At the MACE-MPA-0 (machine-learned potential) level, a 2D form of CoC2N2S2 shows a softest optical mode frequency at q = 0 (negative if unstable) of 151.7 cm⁻¹.